DFT results

With r2SCAN+SOC, we obtain for Ti on the Zr site (Ti_Zr) in ZrPd2Cu (Pmmn) (substitution level 1/8) an average DOS within approximately ±0.4 eV of the Fermi level of 0.425 states/eV per atom.

With HSEsol, we obtain for a neutral vacant Al site (Va_Al) (7-fold site) in CaY2Cu2Al7 (C2/m) (36-atom simulation cell) an average DOS within approximately ±0.4 eV of the Fermi level of 0.359 states/eV per atom.

With optPBE-vdW, we obtain for Ag on the Cu site (Ag_Cu) in ScCu4In (F-43m) (substitution level 1/16) an average DOS within approximately ±0.4 eV of the Fermi level of 0.247 states/eV per atom.

Calculations on Zr2TaSe5Te (P1) with r2SCAN+D3(BJ) yield an average DOS within approximately ±0.4 eV of the Fermi level of 0.340 states/eV per atom.

With r2SCAN+rVV10, we obtain for HfTaTe2Se2 (P2/m) an average DOS within approximately ±0.4 eV of the Fermi level of 0.405 states/eV per atom.

Calculations on a neutral Ti-on-Co antisite defect (Ti_Co) in TiCoSn (P6_3/mmc) (36-atom simulation cell) with mBEEF yield an average DOS within approximately ±0.4 eV of the Fermi level of 0.821 states/eV per atom.

Calculations on a neutral vacant U site (Va_U) in uranium arsenide (Pm-3m) (32-atom simulation cell) with r2SCAN yield an average DOS within approximately ±0.4 eV of the Fermi level of 0.800 states/eV per atom, a spin polarisation near the Fermi level of 85.97 %, a total spin moment ms of the cell of 41.66 μB and a highest spin moment of any atom of 2.505 μB.

With optB88-vdW, we obtain for CaTaAs2 (R-3m) an average DOS within approximately ±0.4 eV of the Fermi level of 0.463 states/eV per atom.